Relaxed structures from a DFT study of these cases:
- a 2-atom Pt cluster on TiN(111), with a full layer of F in the places of the next N
- a single Pt adatom on TiN(111), with a full layer of F in the places of the next N
- a 3-atom Pt cluster on TiN(111), with a full layer of F in the places of the next N

They can include metastable forms and reference structures, such as a clean host or a free molecule. Learned potentials proposed many of the starting structures, and made any amorphous part.

A slab (F12N36O12PtTi48), relaxed in r2SCAN+rVV10 with the first 48 atoms held:
109
Lattice="10.3475 0 0 -5.1737 8.9612 0 0 0 27.9" pbc="T T F"
O 1.725 0 2
O 6.898 0 2
O -0.862 1.494 2
O 4.311 1.494 2
O 1.725 2.987 2
O 6.898 2.987 2
O -0.862 4.481 2
O 4.311 4.481 2
O -3.449 5.974 2
O 1.725 5.974 2
O -0.862 7.468 2
O 4.311 7.468 2
Ti 3.449 0 2.95
Ti 8.623 0 2.95
Ti 0.862 1.494 2.95
Ti 6.036 1.494 2.95
Ti -1.725 2.987 2.95
Ti 3.449 2.987 2.95
Ti 0.862 4.481 2.95
Ti 6.036 4.481 2.95
Ti -1.725 5.974 2.95
Ti 3.449 5.974 2.95
Ti -4.312 7.468 2.95
Ti 0.862 7.468 2.95
N 0 0 4.17
N 5.174 0 4.17
N 2.587 1.494 4.17
N 7.761 1.494 4.17
N 0 2.987 4.17
N 5.174 2.987 4.17
N -2.587 4.481 4.17
N 2.587 4.481 4.17
N 0 5.974 4.17
N 5.174 5.974 4.17
N -2.587 7.468 4.17
N 2.587 7.468 4.17
Ti 1.725 0 5.389
Ti 6.898 0 5.389
Ti -0.862 1.494 5.389
Ti 4.311 1.494 5.389
Ti 1.725 2.987 5.389
Ti 6.898 2.987 5.389
Ti -0.862 4.481 5.389
Ti 4.311 4.481 5.389
Ti -3.449 5.974 5.389
Ti 1.725 5.974 5.389
Ti -0.862 7.468 5.389
Ti 4.311 7.468 5.389
N 3.459 0.005 6.62
N 8.625 0.007 6.622
N 0.869 1.501 6.625
N 6.039 1.497 6.631
N 3.452 2.99 6.631
N 8.613 2.985 6.625
N 0.858 4.48 6.612
N 6.036 4.477 6.634
N -1.736 5.969 6.629
N 3.45 5.967 6.614
N 0.854 7.471 6.623
N 6.038 7.461 6.612
Ti -0.009 2.997 7.843
Ti -2.589 7.484 7.84
Ti 2.592 7.459 7.828
Ti 5.178 0.017 7.882
Ti 2.599 1.49 7.877
Ti 7.754 1.489 7.88
Ti 5.176 2.975 7.87
Ti 2.571 4.492 7.868
Ti 7.758 4.467 7.906
Ti -0.012 5.96 7.863
Ti 5.163 5.981 7.873
Ti -5.151 8.956 7.855
N 1.744 0.005 9.028
N 1.719 5.955 9.037
N 4.321 7.454 9.031
N 6.887 0.027 9.108
N -0.856 1.5 9.079
N 4.338 1.503 9.133
N 1.76 3.004 9.105
N -0.892 4.472 9.059
N 4.302 4.499 9.074
N 6.871 5.957 9.123
N -0.874 7.455 9.086
N 6.889 2.966 9.152
Ti 0.897 1.478 10.144
Ti 0.793 4.497 10.149
Ti 0.896 7.424 10.133
Ti -4.309 7.532 10.144
Ti 3.484 8.907 10.135
Ti 3.424 0.003 10.161
Ti -1.723 3.029 10.237
Ti 3.526 3.028 10.25
Ti -1.751 5.922 10.231
Ti 3.412 6.022 10.171
Ti 6.018 1.526 10.338
Ti 5.998 4.44 10.3
F -0.08 8.717 11.346
F 0.018 0.029 11.4
F 7.983 1.387 11.357
F 2.589 1.504 11.419
F 0.084 2.935 11.385
F 2.393 4.574 11.36
F 0.051 6.018 11.401
F 5.121 6.22 11.371
F -2.611 7.535 11.389
F 2.575 7.492 11.425
F 4.614 3.912 11.64
F 5.724 1.924 12.091
Pt 7.731 4.45 12.081

A slab (F12N36O12PtTi48), relaxed in RPBE with the first 48 atoms held:
109
Lattice="10.3475 0 0 -5.1737 8.9612 0 0 0 27.9" pbc="T T F"
O 1.725 0 2
O 6.898 0 2
O -0.862 1.494 2
O 4.311 1.494 2
O 1.725 2.987 2
O 6.898 2.987 2
O -0.862 4.481 2
O 4.311 4.481 2
O -3.449 5.974 2
O 1.725 5.974 2
O -0.862 7.468 2
O 4.311 7.468 2
Ti 3.449 0 2.95
Ti 8.623 0 2.95
Ti 0.862 1.494 2.95
Ti 6.036 1.494 2.95
Ti -1.725 2.987 2.95
Ti 3.449 2.987 2.95
Ti 0.862 4.481 2.95
Ti 6.036 4.481 2.95
Ti -1.725 5.974 2.95
Ti 3.449 5.974 2.95
Ti -4.312 7.468 2.95
Ti 0.862 7.468 2.95
N 0 0 4.17
N 5.174 0 4.17
N 2.587 1.494 4.17
N 7.761 1.494 4.17
N 0 2.987 4.17
N 5.174 2.987 4.17
N -2.587 4.481 4.17
N 2.587 4.481 4.17
N 0 5.974 4.17
N 5.174 5.974 4.17
N -2.587 7.468 4.17
N 2.587 7.468 4.17
Ti 1.725 0 5.389
Ti 6.898 0 5.389
Ti -0.862 1.494 5.389
Ti 4.311 1.494 5.389
Ti 1.725 2.987 5.389
Ti 6.898 2.987 5.389
Ti -0.862 4.481 5.389
Ti 4.311 4.481 5.389
Ti -3.449 5.974 5.389
Ti 1.725 5.974 5.389
Ti -0.862 7.468 5.389
Ti 4.311 7.468 5.389
N 0.858 4.48 6.645
N 3.451 5.969 6.648
N 6.038 7.461 6.645
N 3.458 0.004 6.654
N 8.624 0.008 6.656
N 0.87 1.5 6.658
N 6.04 1.497 6.665
N 3.454 2.99 6.664
N 8.615 2.985 6.659
N 6.036 4.477 6.667
N -1.735 5.969 6.662
N 0.855 7.473 6.657
Ti 5.18 0.021 7.938
Ti 2.602 1.491 7.928
Ti 7.755 1.494 7.941
Ti -0.011 2.996 7.894
Ti 5.179 2.975 7.926
Ti 2.572 4.49 7.919
Ti -0.012 5.962 7.911
Ti 5.165 5.978 7.927
Ti -2.587 7.482 7.891
Ti 2.592 7.459 7.877
Ti -5.151 8.955 7.902
Ti 7.757 4.466 7.954
N 1.741 0.006 9.102
N -0.891 4.474 9.133
N 1.72 5.958 9.109
N 4.321 7.457 9.103
N 6.889 0.026 9.192
N -0.855 1.5 9.155
N 4.341 1.506 9.218
N 1.757 3.004 9.178
N 6.887 2.968 9.232
N 4.304 4.499 9.155
N 6.873 5.958 9.198
N -0.874 7.456 9.159
Ti 0.896 1.482 10.239
Ti 0.801 4.499 10.243
Ti 0.891 7.423 10.229
Ti -4.31 7.527 10.24
Ti 3.486 8.913 10.231
Ti 3.423 -0.001 10.255
Ti -1.727 3.036 10.339
Ti 3.52 3.027 10.338
Ti -1.755 5.918 10.33
Ti 3.414 6.026 10.266
Ti 6.014 4.442 10.399
Ti 6.022 1.527 10.453
F 0.032 0.032 11.543
F 8.026 1.382 11.512
F 0.095 2.938 11.531
F 2.377 4.589 11.513
F 0.052 6.011 11.545
F 5.11 6.247 11.527
F -2.619 7.546 11.537
F -0.106 8.675 11.495
F 2.591 1.504 11.565
F 2.572 7.494 11.568
F 4.621 3.885 11.765
F 5.737 1.876 12.238
Pt 7.738 4.463 12.233

A slab (F12N36O12PtTi48), relaxed in PBEsol with the first 48 atoms held:
109
Lattice="10.3475 0 0 -5.1737 8.9612 0 0 0 27.9" pbc="T T F"
O 1.725 0 2
O 6.898 0 2
O -0.862 1.494 2
O 4.311 1.494 2
O 1.725 2.987 2
O 6.898 2.987 2
O -0.862 4.481 2
O 4.311 4.481 2
O -3.449 5.974 2
O 1.725 5.974 2
O -0.862 7.468 2
O 4.311 7.468 2
Ti 3.449 0 2.95
Ti 8.623 0 2.95
Ti 0.862 1.494 2.95
Ti 6.036 1.494 2.95
Ti -1.725 2.987 2.95
Ti 3.449 2.987 2.95
Ti 0.862 4.481 2.95
Ti 6.036 4.481 2.95
Ti -1.725 5.974 2.95
Ti 3.449 5.974 2.95
Ti -4.312 7.468 2.95
Ti 0.862 7.468 2.95
N 0 0 4.17
N 5.174 0 4.17
N 2.587 1.494 4.17
N 7.761 1.494 4.17
N 0 2.987 4.17
N 5.174 2.987 4.17
N -2.587 4.481 4.17
N 2.587 4.481 4.17
N 0 5.974 4.17
N 5.174 5.974 4.17
N -2.587 7.468 4.17
N 2.587 7.468 4.17
Ti 1.725 0 5.389
Ti 6.898 0 5.389
Ti -0.862 1.494 5.389
Ti 4.311 1.494 5.389
Ti 1.725 2.987 5.389
Ti 6.898 2.987 5.389
Ti -0.862 4.481 5.389
Ti 4.311 4.481 5.389
Ti -3.449 5.974 5.389
Ti 1.725 5.974 5.389
Ti -0.862 7.468 5.389
Ti 4.311 7.468 5.389
N 3.458 0.004 6.608
N 8.625 0.008 6.608
N 0.871 1.5 6.611
N 6.039 1.496 6.619
N 3.454 2.989 6.617
N 8.615 2.985 6.612
N 0.858 4.481 6.599
N 6.036 4.476 6.62
N -1.735 5.968 6.615
N 3.45 5.97 6.601
N -4.309 7.462 6.598
N 0.854 7.472 6.609
Ti -0.003 2.995 7.822
Ti 5.176 2.977 7.85
Ti 2.574 4.49 7.84
Ti -0.011 5.962 7.837
Ti 5.167 5.981 7.845
Ti -2.59 7.477 7.821
Ti 2.59 7.463 7.809
Ti -5.152 8.957 7.83
Ti 5.177 0.016 7.861
Ti 2.605 1.491 7.853
Ti 7.756 1.493 7.858
Ti 7.755 4.465 7.877
N 1.742 0.007 9.002
N -0.855 1.499 9.043
N -0.892 4.475 9.031
N 4.304 4.499 9.034
N 1.72 5.958 9.006
N -0.873 7.455 9.049
N 4.323 7.456 9.001
N 6.892 0.022 9.078
N 4.342 1.508 9.113
N 1.754 3.005 9.065
N 6.884 2.967 9.126
N 6.873 5.957 9.085
Ti 0.894 1.486 10.102
Ti 0.803 4.497 10.106
Ti 3.42 6.016 10.118
Ti 0.885 7.425 10.092
Ti -4.306 7.52 10.102
Ti 3.488 8.917 10.092
Ti -1.745 8.956 10.119
Ti -1.719 3.019 10.188
Ti 3.497 3.032 10.183
Ti 6.006 4.457 10.237
Ti -1.751 5.933 10.18
Ti 6.036 1.502 10.282
F 8.011 1.387 11.333
F 0.086 2.943 11.348
F 2.403 4.577 11.326
F 5.116 6.21 11.337
F -0.092 8.698 11.322
F 0.025 0.024 11.352
F 2.588 1.5 11.372
F 0.051 6.007 11.358
F -2.614 7.535 11.355
F 2.58 7.484 11.369
F 4.632 3.868 11.564
F 5.751 1.9 12.03
Pt 7.735 4.455 12.018

A slab (F12N36O12PtTi48), relaxed in r2SCAN+rVV10 with the first 48 atoms held:
109
Lattice="10.3475 0 0 -5.1737 8.9612 0 0 0 27.9" pbc="T T F"
O 1.725 0 2
O 6.898 0 2
O -0.862 1.494 2
O 4.311 1.494 2
O 1.725 2.987 2
O 6.898 2.987 2
O -0.862 4.481 2
O 4.311 4.481 2
O -3.449 5.974 2
O 1.725 5.974 2
O -0.862 7.468 2
O 4.311 7.468 2
Ti 3.449 0 2.95
Ti 8.623 0 2.95
Ti 0.862 1.494 2.95
Ti 6.036 1.494 2.95
Ti -1.725 2.987 2.95
Ti 3.449 2.987 2.95
Ti 0.862 4.481 2.95
Ti 6.036 4.481 2.95
Ti -1.725 5.974 2.95
Ti 3.449 5.974 2.95
Ti -4.312 7.468 2.95
Ti 0.862 7.468 2.95
N 0 0 4.17
N 5.174 0 4.17
N 2.587 1.494 4.17
N 7.761 1.494 4.17
N 0 2.987 4.17
N 5.174 2.987 4.17
N -2.587 4.481 4.17
N 2.587 4.481 4.17
N 0 5.974 4.17
N 5.174 5.974 4.17
N -2.587 7.468 4.17
N 2.587 7.468 4.17
Ti 1.725 0 5.389
Ti 6.898 0 5.389
Ti -0.862 1.494 5.389
Ti 4.311 1.494 5.389
Ti 1.725 2.987 5.389
Ti 6.898 2.987 5.389
Ti -0.862 4.481 5.389
Ti 4.311 4.481 5.389
Ti -3.449 5.974 5.389
Ti 1.725 5.974 5.389
Ti -0.862 7.468 5.389
Ti 4.311 7.468 5.389
N 3.45 0 6.625
N 0.864 1.489 6.622
N 6.038 1.498 6.622
N -1.723 2.988 6.625
N 3.452 2.995 6.62
N 0.853 4.478 6.619
N 6.036 4.485 6.624
N -1.724 5.974 6.628
N 3.441 5.974 6.62
N 0.852 7.471 6.619
N 6.036 7.464 6.624
N 3.452 8.954 6.62
Ti 5.135 5.974 7.85
Ti 5.178 0.015 7.864
Ti 2.596 1.504 7.854
Ti 7.77 1.483 7.854
Ti 0.004 2.973 7.864
Ti 5.179 2.996 7.86
Ti 2.572 4.479 7.858
Ti 7.749 4.463 7.863
Ti 0.012 5.974 7.865
Ti -2.599 7.485 7.862
Ti 2.571 7.47 7.856
Ti -5.169 8.952 7.861
N 6.889 5.975 9.036
N 4.298 1.484 9.087
N 9.471 1.504 9.088
N 1.707 3.001 9.071
N 6.882 3.004 9.094
N -0.867 4.473 9.091
N 4.386 4.498 9.117
N 1.703 5.974 9.066
N -0.868 7.476 9.091
N 4.386 7.451 9.117
N -3.466 8.945 9.094
N 1.707 8.948 9.071
Ti 3.443 3.028 10.118
Ti 3.411 5.976 10.144
Ti 3.442 8.921 10.118
Ti 0.87 1.496 10.153
Ti 6.043 1.492 10.152
Ti 8.581 3.004 10.226
Ti 0.842 4.513 10.222
Ti -1.684 5.975 10.178
Ti 0.844 7.435 10.222
Ti -1.768 8.946 10.226
Ti 6.201 4.544 10.336
Ti -4.147 7.405 10.336
F 10.273 0.011 11.353
F 5.174 0.09 11.403
F 7.772 1.311 11.373
F 2.599 1.676 11.373
F 0 2.897 11.404
F 5.1 2.977 11.353
F 2.622 4.449 11.393
F 4.914 5.974 11.449
F 2.622 7.5 11.395
F -3.152 5.974 11.521
F 7.486 3.668 11.702
F -2.861 8.278 11.703
Pt -0.094 5.974 12.058

A slab (F12N36O12PtTi48), relaxed in RPBE with the first 48 atoms held:
109
Lattice="10.3475 0 0 -5.1737 8.9612 0 0 0 27.9" pbc="T T F"
O 1.725 0 2
O 6.898 0 2
O -0.862 1.494 2
O 4.311 1.494 2
O 1.725 2.987 2
O 6.898 2.987 2
O -0.862 4.481 2
O 4.311 4.481 2
O -3.449 5.974 2
O 1.725 5.974 2
O -0.862 7.468 2
O 4.311 7.468 2
Ti 3.449 0 2.95
Ti 8.623 0 2.95
Ti 0.862 1.494 2.95
Ti 6.036 1.494 2.95
Ti -1.725 2.987 2.95
Ti 3.449 2.987 2.95
Ti 0.862 4.481 2.95
Ti 6.036 4.481 2.95
Ti -1.725 5.974 2.95
Ti 3.449 5.974 2.95
Ti -4.312 7.468 2.95
Ti 0.862 7.468 2.95
N 0 0 4.17
N 5.174 0 4.17
N 2.587 1.494 4.17
N 7.761 1.494 4.17
N 0 2.987 4.17
N 5.174 2.987 4.17
N -2.587 4.481 4.17
N 2.587 4.481 4.17
N 0 5.974 4.17
N 5.174 5.974 4.17
N -2.587 7.468 4.17
N 2.587 7.468 4.17
Ti 1.725 0 5.389
Ti 6.898 0 5.389
Ti -0.862 1.494 5.389
Ti 4.311 1.494 5.389
Ti 1.725 2.987 5.389
Ti 6.898 2.987 5.389
Ti -0.862 4.481 5.389
Ti 4.311 4.481 5.389
Ti -3.449 5.974 5.389
Ti 1.725 5.974 5.389
Ti -0.862 7.468 5.389
Ti 4.311 7.468 5.389
N 3.451 0 6.658
N 0.864 1.489 6.657
N 6.037 1.498 6.657
N -1.723 2.988 6.658
N 3.451 2.993 6.656
N 0.854 4.479 6.654
N 6.036 4.485 6.659
N -1.726 5.974 6.661
N 3.44 5.974 6.654
N 0.854 7.47 6.654
N 6.036 7.464 6.658
N 3.451 8.956 6.656
Ti 5.179 0.014 7.918
Ti 2.596 1.5 7.908
Ti 7.77 1.487 7.908
Ti 0.005 2.973 7.917
Ti 5.178 2.998 7.915
Ti 2.571 4.479 7.91
Ti 7.75 4.466 7.914
Ti 0.01 5.974 7.917
Ti 5.135 5.974 7.907
Ti -2.597 7.482 7.914
Ti 2.571 7.47 7.909
Ti 5.178 8.95 7.916
N 1.709 3 9.147
N 1.706 5.974 9.145
N 6.894 5.974 9.123
N 1.709 8.948 9.147
N 4.299 1.487 9.164
N 9.473 1.5 9.164
N 6.884 3.005 9.174
N -0.871 4.473 9.167
N 4.379 4.497 9.194
N -0.871 7.476 9.167
N 4.379 7.452 9.194
N -3.464 8.943 9.173
Ti 0.868 1.5 10.25
Ti 6.041 1.487 10.25
Ti 3.44 3.023 10.22
Ti 3.421 5.975 10.246
Ti 3.439 8.924 10.22
Ti 8.583 3.003 10.323
Ti 0.837 4.518 10.322
Ti -1.678 5.974 10.28
Ti 0.838 7.43 10.322
Ti -1.765 8.946 10.323
Ti 6.192 4.534 10.425
Ti -4.155 7.414 10.425
F 10.264 0.018 11.507
F 7.758 1.282 11.527
F 2.585 1.705 11.527
F 5.09 2.969 11.508
F 2.615 4.45 11.538
F 2.615 7.498 11.539
F 5.172 0.1 11.554
F -0.002 2.887 11.555
F -3.161 5.974 11.649
F 4.877 5.974 11.622
F 7.515 3.666 11.837
F -2.832 8.281 11.838
Pt -0.096 5.974 12.207

A slab (F12N36O12PtTi48), relaxed in PBEsol with the first 48 atoms held:
109
Lattice="10.3475 0 0 -5.1737 8.9612 0 0 0 27.9" pbc="T T F"
O 1.725 0 2
O 6.898 0 2
O -0.862 1.494 2
O 4.311 1.494 2
O 1.725 2.987 2
O 6.898 2.987 2
O -0.862 4.481 2
O 4.311 4.481 2
O -3.449 5.974 2
O 1.725 5.974 2
O -0.862 7.468 2
O 4.311 7.468 2
Ti 3.449 0 2.95
Ti 8.623 0 2.95
Ti 0.862 1.494 2.95
Ti 6.036 1.494 2.95
Ti -1.725 2.987 2.95
Ti 3.449 2.987 2.95
Ti 0.862 4.481 2.95
Ti 6.036 4.481 2.95
Ti -1.725 5.974 2.95
Ti 3.449 5.974 2.95
Ti -4.312 7.468 2.95
Ti 0.862 7.468 2.95
N 0 0 4.17
N 5.174 0 4.17
N 2.587 1.494 4.17
N 7.761 1.494 4.17
N 0 2.987 4.17
N 5.174 2.987 4.17
N -2.587 4.481 4.17
N 2.587 4.481 4.17
N 0 5.974 4.17
N 5.174 5.974 4.17
N -2.587 7.468 4.17
N 2.587 7.468 4.17
Ti 1.725 0 5.389
Ti 6.898 0 5.389
Ti -0.862 1.494 5.389
Ti 4.311 1.494 5.389
Ti 1.725 2.987 5.389
Ti 6.898 2.987 5.389
Ti -0.862 4.481 5.389
Ti 4.311 4.481 5.389
Ti -3.449 5.974 5.389
Ti 1.725 5.974 5.389
Ti -0.862 7.468 5.389
Ti 4.311 7.468 5.389
N 3.45 0 6.612
N 0.863 1.49 6.609
N 6.037 1.497 6.609
N -1.724 2.987 6.612
N 3.451 2.994 6.608
N 0.854 4.479 6.607
N 6.036 4.483 6.613
N -1.724 5.974 6.613
N 3.442 5.974 6.607
N 0.854 7.47 6.607
N 6.036 7.465 6.612
N 3.451 8.955 6.608
Ti 5.175 0.012 7.842
Ti 2.594 1.501 7.833
Ti 7.768 1.486 7.833
Ti 0.001 2.975 7.841
Ti 5.178 2.997 7.837
Ti 2.575 4.481 7.835
Ti 7.751 4.467 7.838
Ti 0.008 5.974 7.84
Ti 5.14 5.974 7.827
Ti -2.596 7.481 7.837
Ti 2.575 7.468 7.835
Ti -5.169 8.952 7.838
N 1.71 2.998 9.036
N 1.699 5.974 9.036
N 6.893 5.974 9.008
N 1.71 8.95 9.036
N 4.301 1.491 9.051
N 9.474 1.496 9.051
N 6.882 3.007 9.063
N -0.871 4.474 9.063
N 4.383 4.499 9.085
N 4.383 7.449 9.085
N -0.871 7.474 9.064
N -3.465 8.942 9.063
Ti 0.866 1.498 10.111
Ti 6.04 1.489 10.112
Ti 3.442 3.024 10.083
Ti -1.682 5.974 10.132
Ti 3.411 5.975 10.105
Ti 3.441 8.923 10.083
Ti 8.59 2.992 10.174
Ti 0.844 4.504 10.172
Ti 0.845 7.444 10.172
Ti -1.758 8.957 10.174
Ti 6.185 4.54 10.274
Ti -4.163 7.409 10.274
F 10.273 0.015 11.321
F 7.766 1.316 11.336
F 2.592 1.671 11.337
F 5.099 2.972 11.322
F 5.174 0.088 11.369
F 0 2.899 11.369
F 2.618 4.452 11.355
F 4.907 5.974 11.413
F 2.618 7.497 11.356
F -3.16 5.974 11.469
F 7.493 3.687 11.629
F -2.855 8.262 11.63
Pt -0.083 5.974 11.994

A slab (F12N36O12Pt3Ti48), relaxed in r2SCAN+rVV10 with the first 48 atoms held:
111
Lattice="10.3475 0 0 -5.1737 8.9612 0 0 0 27.9" pbc="T T F"
O 1.725 0 2
O 6.898 0 2
O -0.862 1.494 2
O 4.311 1.494 2
O 1.725 2.987 2
O 6.898 2.987 2
O -0.862 4.481 2
O 4.311 4.481 2
O -3.449 5.974 2
O 1.725 5.974 2
O -0.862 7.468 2
O 4.311 7.468 2
Ti 3.449 0 2.95
Ti 8.623 0 2.95
Ti 0.862 1.494 2.95
Ti 6.036 1.494 2.95
Ti -1.725 2.987 2.95
Ti 3.449 2.987 2.95
Ti 0.862 4.481 2.95
Ti 6.036 4.481 2.95
Ti -1.725 5.974 2.95
Ti 3.449 5.974 2.95
Ti -4.312 7.468 2.95
Ti 0.862 7.468 2.95
N 0 0 4.17
N 5.174 0 4.17
N 2.587 1.494 4.17
N 7.761 1.494 4.17
N 0 2.987 4.17
N 5.174 2.987 4.17
N -2.587 4.481 4.17
N 2.587 4.481 4.17
N 0 5.974 4.17
N 5.174 5.974 4.17
N -2.587 7.468 4.17
N 2.587 7.468 4.17
Ti 1.725 0 5.389
Ti 6.898 0 5.389
Ti -0.862 1.494 5.389
Ti 4.311 1.494 5.389
Ti 1.725 2.987 5.389
Ti 6.898 2.987 5.389
Ti -0.862 4.481 5.389
Ti 4.311 4.481 5.389
Ti -3.449 5.974 5.389
Ti 1.725 5.974 5.389
Ti -0.862 7.468 5.389
Ti 4.311 7.468 5.389
N 0.872 1.486 6.615
N 6.035 1.491 6.624
N -1.711 2.97 6.602
N 3.461 3.005 6.603
N 0.865 4.484 6.625
N 6.045 4.487 6.617
N -1.725 5.977 6.626
N 3.449 5.982 6.617
N -4.311 7.467 6.61
N 0.832 7.468 6.616
N -1.728 8.955 6.624
N 3.448 8.956 6.616
Ti 2.632 1.534 7.818
Ti 0.02 2.971 7.847
Ti -2.543 4.44 7.823
Ti 2.526 7.468 7.815
Ti 5.158 0.015 7.886
Ti 7.768 1.485 7.856
Ti 5.188 3.002 7.852
Ti 2.601 4.492 7.859
Ti -0.01 5.957 7.89
Ti 5.19 6.007 7.881
Ti -2.636 7.462 7.902
Ti 5.188 8.928 7.883
N 1.734 0.025 9.033
N 6.91 5.948 9.042
N 4.293 7.468 9.029
N -0.858 1.49 9.051
N 4.31 1.484 9.078
N 1.715 2.992 9.089
N 6.89 2.978 9.081
N -0.86 4.49 9.093
N 4.315 4.487 9.062
N 1.738 5.975 9.095
N -0.888 7.467 9.114
N 1.739 8.96 9.099
Ti 0.86 1.408 10.136
Ti -1.717 2.993 10.143
Ti 3.454 2.969 10.146
Ti 6.048 4.539 10.121
Ti 3.505 6.029 10.137
Ti 3.531 8.916 10.148
Ti 5.998 1.46 10.227
Ti 0.834 4.522 10.247
Ti -1.8 6.013 10.248
Ti 0.839 7.469 10.249
Ti -1.797 8.95 10.214
F 7.809 1.518 11.346
F -0.1 0.182 11.381
F 2.498 1.596 11.384
F 0.001 2.904 11.35
F 5.172 3.074 11.353
F 7.684 4.362 11.368
F 2.682 4.453 11.351
F 5.131 5.888 11.414
F 2.715 7.476 11.366
Pt -0.003 6.002 12.067
Pt -0.033 8.906 12.098
Pt -2.326 7.466 12.242
Ti 5.951 6.597 13.31
F 4.392 7.42 13.462
F 6.023 4.859 13.625
F -3.508 7.224 14.716

A slab (F12N36O12Pt3Ti48), relaxed in RPBE with the first 48 atoms held:
111
Lattice="10.3475 0 0 -5.1737 8.9612 0 0 0 27.9" pbc="T T F"
O 1.725 0 2
O 6.898 0 2
O -0.862 1.494 2
O 4.311 1.494 2
O 1.725 2.987 2
O 6.898 2.987 2
O -0.862 4.481 2
O 4.311 4.481 2
O -3.449 5.974 2
O 1.725 5.974 2
O -0.862 7.468 2
O 4.311 7.468 2
Ti 3.449 0 2.95
Ti 8.623 0 2.95
Ti 0.862 1.494 2.95
Ti 6.036 1.494 2.95
Ti -1.725 2.987 2.95
Ti 3.449 2.987 2.95
Ti 0.862 4.481 2.95
Ti 6.036 4.481 2.95
Ti -1.725 5.974 2.95
Ti 3.449 5.974 2.95
Ti -4.312 7.468 2.95
Ti 0.862 7.468 2.95
N 0 0 4.17
N 5.174 0 4.17
N 2.587 1.494 4.17
N 7.761 1.494 4.17
N 0 2.987 4.17
N 5.174 2.987 4.17
N -2.587 4.481 4.17
N 2.587 4.481 4.17
N 0 5.974 4.17
N 5.174 5.974 4.17
N -2.587 7.468 4.17
N 2.587 7.468 4.17
Ti 1.725 0 5.389
Ti 6.898 0 5.389
Ti -0.862 1.494 5.389
Ti 4.311 1.494 5.389
Ti 1.725 2.987 5.389
Ti 6.898 2.987 5.389
Ti -0.862 4.481 5.389
Ti 4.311 4.481 5.389
Ti -3.449 5.974 5.389
Ti 1.725 5.974 5.389
Ti -0.862 7.468 5.389
Ti 4.311 7.468 5.389
N 0.872 1.488 6.648
N -1.711 2.973 6.638
N 3.463 3.003 6.638
N -4.308 7.467 6.641
N 0.833 7.467 6.649
N 3.447 8.955 6.649
N 6.035 1.49 6.657
N 0.863 4.486 6.658
N 6.045 4.486 6.651
N -1.725 5.978 6.661
N 3.447 5.981 6.651
N -1.727 8.955 6.658
Ti 5.159 0.01 7.937
Ti 2.632 1.527 7.873
Ti 7.768 1.485 7.906
Ti 0.024 2.972 7.901
Ti 5.194 3 7.907
Ti -2.543 4.447 7.877
Ti 2.598 4.489 7.909
Ti -0.015 5.961 7.945
Ti 5.188 6.005 7.926
Ti 2.524 7.468 7.875
Ti 5.187 8.93 7.925
Ti -2.63 7.463 7.962
N 1.731 0.016 9.116
N -0.858 1.491 9.128
N 4.316 4.486 9.136
N 6.906 5.958 9.126
N 4.301 7.468 9.101
N 4.309 1.481 9.158
N 1.717 2.991 9.162
N 6.89 2.984 9.161
N -0.862 4.494 9.172
N 1.74 5.976 9.177
N -0.886 7.467 9.197
N 1.739 8.958 9.176
Ti 0.866 1.407 10.226
Ti -1.725 2.997 10.237
Ti 3.445 2.972 10.24
Ti 6.043 4.561 10.227
Ti 3.527 6.03 10.238
Ti 3.536 8.909 10.237
Ti 6.003 1.452 10.321
Ti 0.836 4.527 10.34
Ti -1.787 8.95 10.321
Ti -1.796 6.009 10.357
Ti 0.832 7.469 10.353
F -0.08 0.161 11.492
F 7.811 1.523 11.493
F 2.489 1.599 11.532
F -0.007 2.909 11.493
F 5.166 3.057 11.49
F 2.67 4.438 11.5
F 7.671 4.353 11.522
F 5.115 5.854 11.534
F 2.751 7.476 11.517
Pt 0.003 5.993 12.217
Pt -0.026 8.921 12.248
Pt -2.3 7.452 12.486
Ti 6.076 6.69 13.855
F 4.484 7.493 13.853
F 6.033 4.92 14.067
F -3.444 7.301 15.31
